Computed values

A Zn atom (bonded to 4 O; 3.45 Å from the defect) at an O vacancy holding one H (charge -1; as H on metal; the missing O was bonded to 2 In, 1 Ga and 1 Zn; nearest metals In at 1.3 Å, In at 2.1 Å, Ga at 2.3 Å, Zn at 2.7 Å and Ga at 3.4 Å) in amorphous InGaZnO$_{4}$ quenched at 3 K/ps was studied in LAK on r2SCAN geometries (remark: such values missed their lab check; a learned potential made the glass; metals trap two of the electrons, and in HSE06 such forms are almost never as stable as charge +1), where its ⁶⁷Zn quadrupolar coupling constant C_Q equals 26.4 MHz.

A Zn atom (bonded to 3 O; to 4 O without the defect; 2.94 Å from the defect) at an O vacancy holding two H (charge +2; as one H on metal and a hydroxyl; the missing O was bonded to 2 Ga and 2 Zn; nearest metals Ga at 1.8 Å, Zn at 2.6 Å, Zn at 2.9 Å, Ga at 3.0 Å and Zn at 3.1 Å) in a-Ga-Zn-O (cation ratio Ga:Zn = 1:1) was studied in HSE06 on r2SCAN geometries (remark: such values missed their lab check; a learned potential made the glass), where its ⁶⁷Zn quadrupolar coupling constant C_Q equals 47.4 MHz.

A Zn atom (bonded to 4 O at 1.97 to 2.04 Å) in amorphous multicomponent oxide with In, Ga and Zn cations in a mole ratio of 2:1:1 (quenched, defect-free, sample ID 3) was studied in r²SCAN (remark: such values missed their lab check; a learned potential made the glass), where its ⁶⁷Zn quadrupolar coupling constant C_Q equals 18.2 MHz and its η$_{Q}$ equals 0.77.

Within HSE06 on r2SCAN geometries, a Zn atom (bonded to 4 O; 3.58 Å from the defect) at an O vacancy (charge +2; the missing O was bonded to 1 In and 3 Zn; nearest metals Zn at 2.0 Å, Zn at 2.0 Å, Zn at 2.3 Å, In at 2.4 Å and In at 3.3 Å) in amorphous multicomponent oxide with In, Ga and Zn cations in a mole ratio of 1:1:2 (remark: such values missed their lab check; a learned potential made the glass; includes a lasting rearrangement of the glass) is found to have a ⁶⁷Zn quadrupolar coupling constant C_Q of -33.0 MHz.

A Zn atom (bonded to 4 O at 1.91 to 2.03 Å) in amorphous multicomponent oxide with In, Ga and Zn cations in a mole ratio of 1:3:6 (quenched, defect-free, sample ID 4) was studied in r2SCAN with semicore states (remark: such values missed their lab check; a learned potential made the glass), where its ⁶⁷Zn quadrupolar coupling constant C_Q equals 24.7 MHz.

A Zn atom (bonded to 4 O; 2.47 Å from the defect) at interstitial H (charge -1; as a hydroxyl; nearest metals Zn at 2.3 Å, Zn at 2.4 Å, Zn at 2.5 Å, In at 2.8 Å and Zn at 3.0 Å) in amorphous In-Zn oxide (In:Zn = 1:2) was studied in LAK on r2SCAN geometries (remark: such values missed their lab check; a learned potential made the glass; metals trap two of the electrons, and in HSE06 such forms are almost never as stable as charge +1), where its ⁶⁷Zn quadrupolar coupling constant C_Q equals 39.5 MHz.

Within HSE06 on r2SCAN geometries, a Zn atom (bonded to 4 O; 2.45 Å from the defect) at interstitial H (charge -1; as H on metal; nearest metals Zn at 1.7 Å, In at 2.0 Å, Zn at 2.4 Å, Zn at 3.1 Å and Ga at 3.3 Å) in amorphous multicomponent oxide with In, Ga and Zn cations in a mole ratio of 1:1:4 (remark: such values missed their lab check; a learned potential made the glass; usually not the lowest form at this charge) is found to have a ⁶⁷Zn quadrupolar coupling constant C_Q of -29.3 MHz.

Within r2SCAN with semicore states, a Zn atom (bonded to 4 O at 1.94 to 1.99 Å) in amorphous multicomponent oxide with In, Ga and Zn cations in a mole ratio of 3:1:2 (quenched, defect-free, sample ID 1) (remark: such values missed their lab check; a learned potential made the glass) is found to have a ⁶⁷Zn quadrupolar coupling constant C_Q of 10.9 MHz.

Within LAK on r2SCAN geometries, a Zn atom (bonded to 4 O at 1.86 to 2.04 Å) in amorphous multicomponent oxide with In, Ga and Zn cations in a mole ratio of 1:2:1 (quenched, defect-free, sample ID 4) (remark: such values missed their lab check; a learned potential made the glass; the sign means little, as η is near 1) is found to have a ⁶⁷Zn quadrupolar coupling constant C_Q of 26.0 MHz.

Within LAK on r2SCAN geometries, a Zn atom (bonded to 4 O; 2.58 Å from the defect) at interstitial H (charge +1; as a hydroxyl; nearest metals Ga at 2.4 Å, Zn at 2.6 Å, In at 2.6 Å, Ga at 2.7 Å and Zn at 2.9 Å) in amorphous multicomponent oxide with In, Ga and Zn cations in a mole ratio of 1:3:2 (remark: such values missed their lab check; a learned potential made the glass) is found to have a ⁶⁷Zn quadrupolar coupling constant C_Q of -25.2 MHz.

A Zn atom (neighbours O at 1.92, 1.94, 1.99 and 2.10 Å; nearest metal In at 3.04 Å; 2.48 Å from the defect) at interstitial H (charge +1; as a hydroxyl; nearest metals Zn at 2.5 Å, Zn at 2.6 Å, In at 2.8 Å, Zn at 2.9 Å and Zn at 3.0 Å) in amorphous multicomponent oxide with In, Ga and Zn cations in a mole ratio of 2:1:2 was studied in LAK on r2SCAN geometries (remark: such values missed their lab check; a learned potential made the glass), where its ⁶⁷Zn quadrupolar coupling constant C_Q equals 24.1 MHz and its η$_{Q}$ equals 0.43.

Within HSE06 on r2SCAN geometries, a Zn atom (bonded to 4 O; 2.38 Å from the defect) at an O vacancy holding two H (charge +2; as one H on metal and a hydroxyl; the missing O was bonded to 1 In and 3 Zn; nearest metals Zn at 1.9 Å, Zn at 2.2 Å, In at 2.3 Å, Zn at 2.8 Å and Zn at 3.1 Å) in amorphous In-Zn oxide (In:Zn = 1:5) (remark: such values missed their lab check; a learned potential made the glass) is found to have a ⁶⁷Zn quadrupolar coupling constant C_Q of 20.5 MHz.

Within r²SCAN, a Zn atom (bonded to 4 O; 2.31 Å from the defect) at interstitial H (charge -1; as a hydroxyl; nearest metals Zn at 2.3 Å, Zn at 2.4 Å, In at 2.7 Å, Zn at 2.7 Å and Zn at 2.8 Å) in a-In-Zn-O (cation ratio In:Zn = 1:3) (remark: such values missed their lab check; a learned potential made the glass; it may ionize in a larger cell; metals trap two of the electrons, and in HSE06 such forms are almost never as stable as charge +1) is found to have a ⁶⁷Zn quadrupolar coupling constant C_Q of -14.6 MHz and a η$_{Q}$ of 0.72.

A Zn atom (bonded to 4 O at 1.92 to 2.13 Å) (the lower in coupling of 2 such) in amorphous multicomponent oxide with In, Ga and Zn cations in a mole ratio of 2:1:3 (quenched, defect-free, sample ID 2) was studied in r²SCAN (remark: such values missed their lab check; a learned potential made the glass; the sign means little, as η is near 1), where its ⁶⁷Zn quadrupolar coupling constant C_Q equals -25.5 MHz and its η$_{Q}$ equals 0.94.

A Zn atom (bonded to 4 O; to 3 O without the defect; 3.63 Å from the defect) at an O vacancy holding one H (charge -1; as H on metal; the missing O was bonded to 4 Zn; nearest metals Zn at 1.8 Å, Zn at 1.8 Å, Zn at 2.2 Å, Zn at 2.7 Å and Zn at 3.3 Å) in a-Ga-Zn-O (cation ratio Ga:Zn = 1:5) was studied in HSE06 on r2SCAN geometries (remark: such values missed their lab check; a learned potential made the glass; metals trap two of the electrons, and in HSE06 such forms are almost never as stable as charge +1), where its ⁶⁷Zn quadrupolar coupling constant C_Q equals 22.1 MHz.

A Zn atom (bonded to 3 O; to 4 O without the defect; 2.56 Å from the defect) at an O vacancy holding two H (charge +2; as one H on metal and a hydroxyl; the missing O was bonded to 3 In and 1 Zn; nearest metals In at 2.0 Å, Zn at 2.1 Å, In at 2.3 Å, In at 2.7 Å and Ga at 3.1 Å) in amorphous multicomponent oxide with In, Ga and Zn cations in a mole ratio of 4:2:3 was studied in LAK on r2SCAN geometries (remark: such values missed their lab check; a learned potential made the glass), where its ⁶⁷Zn quadrupolar coupling constant C_Q equals 51.4 MHz.